tetragonal Li₄O₅U (I4/m, tetragonal), ε_biax = +1.5% in the (001) plane; MACE-MPA-0 (machine-learned potential) (remark: without LO-TO splitting); highest optical phonon frequency at Γ: 689 cm⁻¹
A15 PbV₃ (Pm-3n, cubic); r²SCAN (remark: without LO-TO splitting); highest optical phonon frequency at Γ: 238 cm⁻¹
trigonal GePb₁₀Sn (P3m1, trigonal); PBEsol (remark: without LO-TO splitting); highest optical phonon frequency at Γ: 162 cm⁻¹
tetragonal SbScY (I4/mmm, tetragonal); N12 (remark: without LO-TO splitting); highest optical phonon frequency at Γ: 263 cm⁻¹
WAg (Pm-3m), at 6 GPa; EAM (force field) (remark: without LO-TO splitting); highest optical phonon frequency at Γ: 200 cm⁻¹
La2Rh4FeP3 (P-4m2); PET-OMat-S (machine-learned potential) (remark: without LO-TO splitting); highest optical phonon frequency at Γ: 354 cm⁻¹
monoclinic AuF₄Pt (C2/m, monoclinic); SevenNet-0 (machine-learned potential) (remark: without LO-TO splitting); highest optical phonon frequency at Γ: 567 cm⁻¹
Ag4PbBi (F-43m); PBEsol (remark: without LO-TO splitting); highest optical phonon frequency at Γ: 211 cm⁻¹
trigonal AsB₂P (P3m1, trigonal), ε_biax = -2.4% in the (0001) plane; PBEsol (remark: without LO-TO splitting); highest optical phonon frequency at Γ: 795 cm⁻¹
cubic AgCr₄Se₈Zn (F-43m, cubic); PBEsol (remark: without LO-TO splitting); highest optical phonon frequency at Γ: 288 cm⁻¹
Zn2In2S2Se3 (P-3m1); PET-MAD-S 1.6+D3(BJ) (machine-learned potential) (remark: without LO-TO splitting); highest optical phonon frequency at Γ: 378 cm⁻¹
orthorhombic Ag₂SnTe₄Ti (Fmm2, orthorhombic); PBEsol (remark: without LO-TO splitting); highest optical phonon frequency at Γ: 273 cm⁻¹